DFT results

1. MgBeTe2 in I-42d: HSE06 computed Eg (direct) 2.87 eV
2. BaPtCd in Pnma, (001) surface: PBE E_surf 0.61 J/m²